Calculated properties

With GGA-PBEsol, we obtain for CsRbNiBr5 (#44) a cell volume per atom of 34.2 Å3/atom.
With WC, we obtain for ZnTa2O6 (P42/mnm) (+1.5% biaxial strain in the (100) plane) a calculated band gap Eg of 2.72 eV. As measured, unstrained ZnTa2O6 (Pbcn) has a band gap of 4.36 eV.
Calculations on C24Cl16N2 (#14) with DD-r²SCANH yield a calculated lowest direct band-gap energy E_dir of 3.091 eV.
Calculations on GaAl4PAs4 (#160) (under +2.25% shear between [1-100] and [11-20]) with GFN1-xTB (tight binding) yield an E_strain of 1.183 meV/atom and a τ of 0.764 GPa.
With DFT-LDA, we obtain for Mg4LaAl3 (#123) (ε_biax = -1% in the (100) plane) an electronic density of states near the Fermi level (within about 0.2 eV) of 0.360 states/eV per atom.
With DFT-LDA, we obtain for Tl2SeCl4Br2 (#139) (remark: doubtful) a harmonic average of the effective mass of holes over crystal directions of 1.264 m0.
Calculations on NiO (#166) (ε_[1-100] = +0.75%, uniaxial) with RS-DDH yield a largest local magnetic moment (spin contribution) of 1.583 Bohr magnetons. Experimentally, unstrained NiO (NaCl type, rhombohedrally distorted, R-3m) has an ordered moment of 1.8 μB (for Ni).
Calculations on Zr12Al5InN6 (#189) with r²SCAN yield an electronic density of states near the Fermi level (within about 0.4 eV) of 0.371 states/eV per atom.
Calculations on C7H5IO2 (P21) with r²SCAN+rVV10+SOC yield a conduction-band effective mass of 4.12 m0.
Calculations on Hf4TiTa (Amm2) with r²SCAN yield a D_calc of 12.57 g/cm^3, a ⟨dNN⟩ of 2.948 Å, an a-axis length of 3.162 Å, a b of 5.100 Å, a cell parameter along the c axis of 15.45 Å and an average Ta-site bond length (8 nearest neighbors) of 2.953 Å.
Calculations on Cu4MnTe4 (#121) with HSE yield a calculated band gap Eg of 0.00 eV.
Calculations on Ag2GeS2Te (#44) (under +1.5% shear between [001] and [100]) with HSE yield a ⟨dNN⟩ of 2.387 Å, a minimum distance from Te to its nearest neighbors of 2.653 Å and a distance from tellurium to the furthest atom in its first coordination sphere of 2.851 Å.
Calculations on CoPd (#51) (at a pressure of 20 GPa) with EAM (force field) yield a K0 of 280 GPa.
With HSEsol, we obtain for a freestanding sheet of SnInSbTe4 (remark: doubtful) an ionisation energy of 5.46 eV.
With GGA-PBEsol, we obtain for Pt8Al (#139) a cell volume per atom of 14.8 Å3/atom.
With PBEsol+U, we obtain for K2ZrF6 (#189) (remark: doubtful) a conduction-band effective mass of 2.63 m0.